First-principles data

Within r²SCAN, Ru3Ge7 (space group Im-3m) is found to have a ratio of the second-largest to the largest principal plasma energy of 1, a solar absorptivity of a planar surface of 48 %, a daylight transmittance at a film thickness of 200 nm of 0.00 %, a Q_LSP (−ε′/ε″) at 555 nm of 0.00, a spectral reflectance at 555 nm of 37 % and a polarization-dependent reflectance difference (555 nm) of 0 points.
TaV4H4 (space group I4/m) was studied in r2SCAN+rVV10, where its ratio of the second-largest to the largest principal plasma energy equals 0.91, its solar absorptivity of a planar surface equals 41 %, its daylight transmittance at a film thickness of 10 nm equals 18 %, its Q_LSP (−ε′/ε″) at 633 nm equals 0.00, its spectral reflectance at 633 nm equals 55 % and its polarization-dependent reflectance difference (633 nm) equals 2 points.
Within r2SCAN+rVV10, Ti4MoTe4 (space group I4/m) (remark: only rough, in a semimetal) is found to have a ratio of the second-largest to the largest principal plasma energy of 0.89.
Within r²SCAN, Ca3AuN (space group Pm-3m) is found to have a ratio of the second-largest to the largest principal plasma energy of 1, a solar absorptivity of a planar surface of 53 %, a daylight transmittance at a film thickness of 10 nm of 77 %, a Q_LSP (−ε′/ε″) at 633 nm of 0.00, a spectral reflectance at 633 nm of 21 % and a polarization-dependent reflectance difference (633 nm) of 0 points.